At the B2GP-PLYP-D3(BJ)//ωB97X-D3(BJ) level, gaseous Ge(OH)(dmap) (name: (1-dimethylamino-2-propoxo)(hydroxo)germanium) (remark: not checked against measurements; the ion is at best metastable) shows a vertical electron detachment energy of the rearranged anion of 0.67 eV.
According to DD-r2SCAN, chromium replacing aluminum (Cr_Al) in AlN (aluminum nitride) (global-minimum configuration found for each charge state) (remark: not checked against measurements) has a relaxation volume of the defect with charge 0 of 2.9 Å³, a biaxial strain coefficient of the formation energy, (001) plane, tensile strain positive, charge state q = 0 of -116 meV/%, a lowest slope of formation energy vs. tensile strain among defect orientations, uniaxial stress along [100], charge 0 of -70 meV/% and a maximum ∂E_form/∂ε over orientations, uniaxial tension along [100] with lateral relaxation, charge state 0 of -27 meV/%.
At the PBEsol on rescaled r2SCAN geometries level, a suspended (110)-oriented film, 1.35 nm in thickness, of Rh in Fm-3m (10 monolayers, 300 K, transport along [001]) (remark: not checked against measurements; functionals differ widely on its moments) shows a Sharvin conductance per unit width of 24.2 G₀/nm, a ballistic conductance per unit area of 1.40 ×10¹⁵ S/m², a ballistic conductance per unit area relative to bulk of 0.586 and a conductivity relative to bulk at the same constant relaxation time of 0.354.
At the ωB97X-D3(BJ) level, gaseous Sn(CH2SiMe3)Cl3⁻ (doublet, anion of: trichloro(trimethylsilylmethyl)tin) shows a Sn–C distance (center to ligand) of 2.149 Å, a shortest center-to-ligand Sn-Cl distance of 2.403 Å, a longest Sn(center)–Cl(ligand) distance of 2.527 Å, a smallest angle subtended at tin by its carbon and chlorine neighbours of 94 °, a largest C–Sn–Cl bond angle of 107 ° and a minimum Cl-Sn-Cl angle of 97 °.
At the PBEsol ΔSCF on r2SCAN geometries level, nitrogen replacing oxygen (N_O) in ZnO (zinc oxide) (charge -1, atom: Zn with 1 N at 1.91 Å and 3 O at 2.01 to 2.02 Å, 1.9 Å from the defect) (remark: such values missed their lab check, which had only other elements) shows a Zn 2p XPS chemical shift relative to the defect-free host of -0.89 eV.
According to rev-vdW-DF2, the reaction CH3C(O)O* + O* → CH2C(O)O* + OH* on Ru(10-11) (remark: not checked against measurements) has a ΔEr (each adsorbed species calculated separately) of 0.45 eV.
At the r2SCAN on r2SCAN+rVV10 geometries level, an N atom (bonded to 3 C, and to Hf of the surface) of intact adsorbed NEt3 on amorphous HfO2 with 6.7 OH per nm² (coverage 0.84 per nm²) (remark: one small patch, and a learned potential made the glass) shows a Bader effective charge of nitrogen in the ground state of -1.11 e, a Bader charge on N in the core-hole state, including the charge of the hole of -1.13 e and a gain in QTAIM electron population of the adsorbate due to the core hole (exaggerates the charge transfer) of 0.13.
At the ωB97X-D3(BJ) level, the product complex of the gas-phase ligand exchange Ta(CH3)3Cl2 + AlH3 → TaH(CH3)2Cl2 + AlH2(CH3) (singlet) shows an entropy difference ΔS vs. free reactants (298 K, 1 bar) of -145.6 J/(mol K), a length of the additional Ta-Al bond between the two reactants of 2.98 Å, a Mayer bond index of the additional Ta–Al bond joining the two reactants of 0.29, a length of the additional Ta-H bond between the two reactants of 1.86 Å, a Mayer bond index of the additional Ta–H bond joining the two reactants of 0.55 and a length of the additional Cl-Al bond between the two reactants of 2.26 Å.
At the r2SCAN ΔSCF on r2SCAN+rVV10 geometries level, a Si atom (in C3H7Cl2Si; bonded to C and 2 Cl, and to 2 O of the surface) of reacted Si(nPr)Cl3 (split into C3H7Cl2Si (on O and Zr) and Cl (on Zr)) on hydroxylated monoclinic ZrO2(-111), with 4.5 bridging OH per nm² (coverage 0.75 per nm²) (remark: not checked against measurements; other products may be lower) shows a core-level Si 2p3/2 binding-energy shift (relative to Si bonded to C and 3 Cl in gaseous Si(nPr)Cl3) of -1.63 eV, an initial-state part of the Si 2p3/2 shift (relative to Si bonded to C and 3 Cl in gaseous Si(nPr)Cl3) of -0.44 eV and a final-state (screening) part of the Si 2p3/2 shift (relative to Si bonded to C and 3 Cl in gaseous Si(nPr)Cl3) of -1.19 eV.
At the r2SCAN+rVV10 level, (Al, F) co-doped rutile TiO2 with 1 Al replacing Ti and 1 F replacing O in 8 formula units (lowest-energy arrangement considered, 0% biaxial epitaxial strain, (001) film, space group Cm, No. 8, ideal rutile axes ordered a ≤ b) (remark: not checked against measurements; undoped rutile TiO2 comes out much too soft; includes local shifts around the defects) shows an average Ti polar off-centering along a of 0.013 Å, a mean polar displacement Δ_Ti along b of 0.013 Å, an average polar displacement of Ti along c of 0.052 Å and a point-charge polarization with formal ionic charges of 9.2 μC/cm².
According to PBEsol ΔSCF on r2SCAN+rVV10 geometries, an O atom (bonded to O, and to Si of the surface; one of 2 alike) of intact adsorbed O3 on Si0.5Ge0.5(100)-(2×1), with one H on each dimer atom (coverage 0.82 per nm²) (remark: one random arrangement of the alloy; at best metastable, as a reacted form is lower; a bond of the surface opens; less sure, as electrons probably drifted into a level that the hole pulls down) has an O 1s binding energy (referenced to the vacuum level of the adsorbate-free surface, calibrated to one measured line) of 537.05 eV.
According to transition-state theory on optB88-vdW//r2SCAN+rVV10, the reaction N-H* + AlMe3 → N-AlMe2* + CH4 (AlMe3 = trimethylaluminium) on a-Si3N4 slab terminated by NH2 (4.3 nm⁻²) and NH (4.3 nm⁻²) (in-plane cell area 1.16 nm², pressure of the gas 10 Pa) (remark: r2SCAN+rVV10 missed its lab check on sticking probabilities; its edge-sharing tetrahedra may be unusually reactive; one patch of a glass that a learned potential made; the slab has a lower form) has an activation energy for reaction out of the adsorbed state from the Arrhenius equation at 250 °C of 0.89 eV, a log10(k/s⁻¹) from the adsorbed state at 250 °C of 3.9, a log10 of the backward rate constant (s⁻¹) at 250 °C of 1.3 and a log10 of the reactive sticking probability at 250 °C of -0.6.